Calculated properties

We ran the study of doping limits (r2SCAN+rVV10, against HSE06's band edges) on In2Sc3KSe6 (Cmcm) and found that its p-type doping limit above the valence-band top is -0.56 eV and its n-type doping limit below the conduction-band bottom is 1.02 eV.
We ran the study of doping limits (r2SCAN, against HSE06's band edges) on Al4In4Se3S5 (Cc) and found that its p-type doping limit above the valence-band top is 0.83 eV.
We ran the study of doping limits (r2SCAN, against HSE06's band edges) on paracostibite cobalt sulfoantimonide and found that its p-type doping limit above the valence-band top is -0.42 eV and its n-type doping limit below the conduction-band bottom is -0.54 eV.
We ran the study of doping limits (r2SCAN+rVV10, against HSE06's band edges) on Ga3InTe4 (Pm) and found that its p-type doping limit above the valence-band top is -0.62 eV and its n-type doping limit below the conduction-band bottom is 0.09 eV.
When B2C3N6 (R-3c) is calculated with the study of doping limits (r2SCAN+rVV10, against HSE06's band edges), the p-type doping limit above the valence-band top is 1.40 eV.
When Cd3TeSe2 (I-4m2) is calculated with the study of doping limits (r2SCAN+rVV10, against HSE06's band edges), the p-type doping limit above the valence-band top is -0.16 eV and the n-type doping limit below the conduction-band bottom is -0.69 eV.
When B5AsP4 (R3m) is calculated with the study of doping limits (r2SCAN, against HSE06's band edges), the p-type doping limit above the valence-band top is -1.08 eV and the n-type doping limit below the conduction-band bottom is -0.28 eV.
We ran the study of doping limits (r2SCAN, against HSE06's band edges) on GaCuLi2Cs2S4 (Ibam) and found that its p-type doping limit above the valence-band top is 0.25 eV and its n-type doping limit below the conduction-band bottom is 1.93 eV.
We ran the study of doping limits (r2SCAN, against HSE06's band edges) on chalcopyrite CuBTe2 and found that its p-type doping limit above the valence-band top is -0.97 eV and its n-type doping limit below the conduction-band bottom is 1.51 eV.
When RbBiO3 (R-3) is calculated with the study of doping limits (r2SCAN, against HSE06's band edges), the p-type doping limit above the valence-band top is 1.84 eV.
We ran the study of doping limits (r2SCAN+rVV10, against HSE06's band edges) on Nd2BaS4 (Pnma) and found that its p-type doping limit above the valence-band top is 0.47 eV, its n-type doping limit below the conduction-band bottom is -0.82 eV and its higher doping limit is 0.47 eV.
We ran the study of doping limits (r2SCAN, against HSE06's band edges) on Sn2MgO5 (Cmcm) and found that its p-type doping limit above the valence-band top is 1.74 eV and its n-type doping limit below the conduction-band bottom is -0.59 eV.
We ran the study of doping limits (r2SCAN+rVV10, against HSE06's band edges) on In2Se2S (R3m) and found that its p-type doping limit above the valence-band top is 0.37 eV and its n-type doping limit below the conduction-band bottom is -0.36 eV.
We ran the study of doping limits (r2SCAN+rVV10, against HSE06's band edges) on BPSeS2 (P-1) and found that its p-type doping limit above the valence-band top is -0.33 eV and its n-type doping limit below the conduction-band bottom is 0.78 eV.
We ran the study of doping limits (r2SCAN+rVV10, against HSE06's band edges) on skippenite (Bi2TeSe2) (R-3m) and found that its p-type doping limit above the valence-band top is 0.16 eV and its n-type doping limit below the conduction-band bottom is 0.12 eV.
When Rb2O2 (P-62m) is calculated with the study of doping limits (r2SCAN, against HSE06's band edges), the p-type doping limit above the valence-band top is -0.05 eV and the n-type doping limit below the conduction-band bottom is 1.68 eV.
When PtK2Te2 (Immm) is calculated with the study of doping limits (r2SCAN+rVV10, against HSE06's band edges), the p-type doping limit above the valence-band top is -0.89 eV and the n-type doping limit below the conduction-band bottom is -0.24 eV.
When zinc tin nitride (P-4m2) is calculated with the study of doping limits (r2SCAN+rVV10, against HSE06's band edges), the p-type doping limit above the valence-band top is 0.83 eV and the n-type doping limit below the conduction-band bottom is -1.16 eV.
When gallium germanium telluride (R-3m) is calculated with the study of doping limits (r2SCAN+rVV10, against HSE06's band edges), the p-type doping limit above the valence-band top is -0.91 eV and the n-type doping limit below the conduction-band bottom is 0.03 eV.
When Ge3Si2 (P41212) is calculated with the study of doping limits (r2SCAN+rVV10, against HSE06's band edges), the p-type doping limit above the valence-band top is -0.61 eV, the n-type doping limit below the conduction-band bottom is -0.40 eV and the higher doping limit is -0.40 eV.
We ran the study of doping limits (r2SCAN+rVV10, against HSE06's band edges) on NdKS2 (R-3m) and found that its p-type doping limit above the valence-band top is 0.60 eV, its n-type doping limit below the conduction-band bottom is -0.46 eV and its higher doping limit is 0.60 eV.
We ran the study of doping limits (r2SCAN+rVV10, against HSE06's band edges) on palladium(II) selenite (P21/m) and found that its p-type doping limit above the valence-band top is -0.26 eV.
We ran the study of doping limits (r2SCAN+rVV10, against HSE06's band edges) on GeSi2Te4SeS (I212121) and found that its p-type doping limit above the valence-band top is 0.10 eV and its n-type doping limit below the conduction-band bottom is -0.22 eV.
When Ba2HfTiO6 (Fm-3m) is calculated with the study of doping limits (r2SCAN, against HSE06's band edges), the p-type doping limit above the valence-band top is 0.85 eV and the n-type doping limit below the conduction-band bottom is -0.56 eV.
We ran the study of doping limits (r2SCAN+rVV10, against HSE06's band edges) on Ga12SbP11 (Cm) and found that its p-type doping limit above the valence-band top is -1.18 eV and its n-type doping limit below the conduction-band bottom is 0.16 eV.
We ran the study of doping limits (r2SCAN, against HSE06's band edges) on Cu5LiAs2S8 (Pm) and found that its p-type doping limit above the valence-band top is -0.44 eV and its n-type doping limit below the conduction-band bottom is 0.44 eV.
We ran the study of doping limits (r2SCAN+rVV10, against HSE06's band edges) on In2SrBa2Se6 (C2/m) and found that its p-type doping limit above the valence-band top is 0.72 eV, its n-type doping limit below the conduction-band bottom is -0.30 eV and its higher doping limit is 0.72 eV.
When GaIn3Na4Ge4Se16 (P-4) is calculated with the study of doping limits (r2SCAN+rVV10, against HSE06's band edges), the p-type doping limit above the valence-band top is 1.04 eV.
When PtTb6Br10 (P-1) is calculated with the study of doping limits (r2SCAN+rVV10, against HSE06's band edges), the p-type doping limit above the valence-band top is -0.70 eV.
We ran the study of doping limits (r2SCAN, against HSE06's band edges) on Nb4Ca3O12F2 (C2/c) and found that its p-type doping limit above the valence-band top is 1.86 eV.
When Au3Y3Sb4 (I-43d) is calculated with the study of doping limits (r2SCAN, against HSE06's band edges), the p-type doping limit above the valence-band top is -0.26 eV and the n-type doping limit below the conduction-band bottom is -0.16 eV.
When spinel zinc gallium oxide (Fd-3m) is calculated with the study of doping limits (r2SCAN, against HSE06's band edges), the p-type doping limit above the valence-band top is 2.04 eV and the n-type doping limit below the conduction-band bottom is -0.48 eV.